Simulation summary

ordered Mg0.75Zn0.25O (Pm-3m), temperature: 300, grain: 20; Boltzmann equation in r2SCAN; average lattice thermal conductivity at room temperature from the Boltzmann transport equation with r2SCAN: 23.00 W m-1 K-1; 300 K lattice thermal conductivity (LTC) in the lowest-κ direction from r2SCAN Boltzmann transport calculations: 23.00 W m-1 K-1; lattice thermal conductivity anisotropy ratio κ_max/κ_min at room temperature (BTE, r2SCAN): 1.00; average relative linewidth ⟨Γ/ω⟩ at room temperature from the r2SCAN phonon Boltzmann equation: 1.51 %; ratio of coherence conductivity κc to total lattice thermal conductivity κL at room temperature (BTE with the r2SCAN functional): 2.72 %; r2SCAN orientationally averaged lattice thermal conductivity κ_lat for 20 nm grains at room temperature: 7.2 W m-1 K-1
pyrite-type MgTe2, temperature: 300, mass of: Mg, mass: 60.0; Boltzmann equation in r2SCAN+rVV10, with Mg's mass set to 60; relative coherence contribution to the lattice thermal conductivity at room temperature (BTE, r2SCAN, one element's mass changed): 4.00 %; relative weight of four-phonon processes in the scattering of heat-conducting phonons at room temperature after changing the mass of one atomic species (r2SCAN Boltzmann transport): 6.9 %; phonon MFP at 50% κL accumulation at room temperature from the r2SCAN BTE with the atomic mass of one element modified: 42.2 nm; a-axis lattice thermal conductivity κ_lat at room temperature with mass substitution on one element (r2SCAN, phonon BTE): 2.79 W m-1 K-1; r2SCAN lattice thermal conductivity κ_lat in the b direction at room temperature from the Boltzmann transport equation with one element's mass altered: 2.79 W m-1 K-1; κL along c at room temperature (r2SCAN BTE, mass of one atomic species changed): 2.79 W m-1 K-1
InNbRb4P4 (I222), temperature: 900, bands: hse06, carriers: holes, doping: 19; perturbation theory (r2SCAN); electronic relative permittivity εel provided to AMSET: 5.2
Ag2NiTeO5 (P-1); r2SCAN+U; mean atomic volume: 13.6 Å^3/atom
K3Sr2P (P-3m1); r2SCAN (remark: the magnetic order is undecided); maximum atomic magnetic moment μ_max: 0.04 μ_B; saturation magnetisation μ_0M_s: 0.02 T; Fermi-level spin polarization magnitude: 1 %
Tl3InTeSe3 (Cm); r2SCAN+rVV10; modulus of rigidity: 15 GPa; Young modulus: 38 GPa
WTeSe (R3m), carriers: electrons; PBEsol, with HSE06's band energies (remark: not converged); electron mobility along the highest-mobility axis (full matrix elements): 630 cm²/(V s); μn in the basal plane of a hexagonal, trigonal or tetragonal structure: 630 cm²/(V s); mobility of electrons along the unique axis c of a uniaxial crystal: 350 cm²/(V s); electron momentum scattering time: 140 fs
GaMn2Mo3N (Fd-3m); revTPSS; density ρ: 9.23 g/cm^3; DOS at the Fermi level: 0.73 per eV per atom
Ru2Pb2O7 (Ima2); r2SCAN; modulus of rigidity: 74 GPa; Young modulus: 186 GPa
zinc-blende ZnO, temperature: 300; r2SCAN; lattice thermal conductivity κL in the c direction at room temperature from the phonon BTE with the r2SCAN functional: 53.18 W m-1 K-1; lattice heat conductivity over linear thermal expansivity (λ_lat/α) at room temperature with the r2SCAN functional: 14.33 MW/m [experimental value: ZnO (P63mc): thermal conductivity 54 W/(m K) (single crystal, along c, 300 K)]
Al3Tc3Zr2Sc4 (0001) (P-3m1); r2SCAN; specific surface energy: 1.77 J m⁻²
W3Lu2O12 (Pbcn); r2SCAN; ε(0): 6.2